| Crystal | Case | Method | Remark | Result |
|---|---|---|---|---|
| amorphous SiO2 with 4.1×10¹⁴ OH/cm² | bis(acetylacetonato)dicarbonylruthenium adsorbed, 1.45 nm² surface unit cell | transition-state theory on r2SCAN+rVV10 | not checked against measurements; one patch of a glass that a learned potential made; the slab has a lower form | Arrhenius activation energy of molecular desorption at 250 °C 1.24 eV; base-10 logarithm of the Arrhenius A factor for non-dissociative desorption in s⁻¹ at 250 °C 20.5; lg(k_des/s⁻¹), molecular desorption, T = 150 °C 5.7; lg(k_des/s⁻¹), molecular desorption, T = 250 °C 8.6; lg(k_des/s⁻¹), molecular desorption, T = 350 °C 10.5; lg(k_des/s⁻¹), molecular desorption, T = 450 °C 11.8 |
| clean molybdenum (110) surface | MoCl5 adsorbed on a full inhibitor layer of butanethiol (bound by BuSH → C4H9S* + ½ H2; 5.9 per nm²), 1.54 nm² surface unit cell | transition-state theory on rev-vdW-DF2//r2SCAN+rVV10 | not checked against measurements; each molecule is taken to wait as the bound ion; it binds more strongly between the inhibitors; the adsorbed precursor is ionized, so this holds only at about one per cell; with estimated vibrations | Arrhenius activation energy of molecular desorption at 400 °C 1.18 eV; lg(k_des/s⁻¹), molecular desorption, T = 250 °C 5.4; lg(k_des/s⁻¹), molecular desorption, T = 400 °C 8.0; lg(k_des/s⁻¹), molecular desorption, T = 550 °C 9.6 |
| amorphous Al2O3 with 7.2×10¹⁴ OH/cm² | MoO2Cl2 adsorbed on a full inhibitor layer of methanethiol (bound by MeSH + OH* → CH3S* + H2O; 4.5 per nm²), 1.11 nm² surface unit cell | transition-state theory on optB88-vdW//r2SCAN+rVV10 | not checked against measurements; one patch of a glass that a learned potential made; the slab has a lower form; with estimated vibrations | Arrhenius activation energy of molecular desorption at 400 °C 1.01 eV; lg(k_des/s⁻¹), molecular desorption, T = 250 °C 7.5; lg(k_des/s⁻¹), molecular desorption, T = 400 °C 9.7; lg(k_des/s⁻¹), molecular desorption, T = 550 °C 11.1 |
| amorphous Si3N4 with 4.3 NH2 and 4.3 NH per 100 Å² of surface | HfI4 adsorbed on a full inhibitor layer of acetic acid (bound by AcOH + NH2* → C2H3O2* + NH3; 4.3 per nm²), less one molecule per cell,, 1.16 nm² surface unit cell | transition-state theory on ωB97M-V//r2SCAN+rVV10 | not checked against measurements; one patch of a glass that a learned potential made; the slab has a lower form; with estimated vibrations | Arrhenius activation energy of molecular desorption at 250 °C 2.28 eV; lg(k_des/s⁻¹), molecular desorption, T = 150 °C -8.5; lg(k_des/s⁻¹), molecular desorption, T = 250 °C -3.3; lg(k_des/s⁻¹), molecular desorption, T = 350 °C 0.2 |
| clean ruthenium (0001) surface | bis(cyclopentadienyl)ruthenium adsorbed on a full inhibitor layer of (dimethylamino)trimethylsilane (bound by SiMe3(NMe2) → SiC5H14N* + ½ H2; 1.9 per nm²), 1.57 nm² surface unit cell | transition-state theory on rev-vdW-DF2//r2SCAN+rVV10 | not checked against measurements; with estimated vibrations | Arrhenius activation energy of molecular desorption at 250 °C 0.37 eV; lg(k_des/s⁻¹), molecular desorption, T = 150 °C 11.9; lg(k_des/s⁻¹), molecular desorption, T = 250 °C 12.8 |
| amorphous HfO2 with 6.7 × 10¹⁴ F atoms/cm² | (dimethylamino)trimethylsilane adsorbed, 1.19 nm² surface unit cell | transition-state theory on rev-vdW-DF2//r2SCAN+rVV10 | not checked against measurements; one patch of a glass that a learned potential made; the slab has a lower form | Arrhenius activation energy of molecular desorption at 250 °C 1.14 eV; lg(k_des/s⁻¹), molecular desorption, T = 150 °C 5.8; lg(k_des/s⁻¹), molecular desorption, T = 250 °C 8.4; lg(k_des/s⁻¹), molecular desorption, T = 350 °C 10.2; lg(k_des/s⁻¹), molecular desorption, T = 450 °C 11.4 |
| amorphous TiO2 with 4.1×10¹⁴ OH/cm² | tricarbonyl(trimethylenemethane)ruthenium adsorbed on a full inhibitor layer of trimethoxy(propyl)silane (bound by Si(nPr)(OMe)3 + H* → SiC5H13O2* + CH4O; 2.0 per nm²), less one molecule per cell,, 1.46 nm² surface unit cell | transition-state theory on rev-vdW-DF2//r2SCAN+rVV10 | not checked against measurements; one patch of a glass that a learned potential made; with estimated vibrations | Arrhenius activation energy of molecular desorption at 250 °C 0.56 eV; lg(k_des/s⁻¹), molecular desorption, T = 150 °C 10.8; lg(k_des/s⁻¹), molecular desorption, T = 250 °C 12.1; lg(k_des/s⁻¹), molecular desorption, T = 350 °C 13.0 |
| wz-CoO(0001) with 5.7 bridging OH nm⁻², as a model of the native oxide on cobalt | MoCl5 adsorbed on a full inhibitor layer of aniline (bound by aniline + OH* → C6H6N* + H2O; 3.6 per nm²), 1.40 nm² surface unit cell | transition-state theory on optB88-vdW//r2SCAN+rVV10 | not checked against measurements; it binds more strongly between the inhibitors; the adsorbed precursor is ionized, so this holds only at about one per cell; this method nearly closes the oxide's gap; with estimated vibrations | Arrhenius activation energy of molecular desorption at 400 °C 1.68 eV; lg(k_des/s⁻¹), molecular desorption, T = 250 °C 0.0; lg(k_des/s⁻¹), molecular desorption, T = 400 °C 3.7; lg(k_des/s⁻¹), molecular desorption, T = 550 °C 5.9 |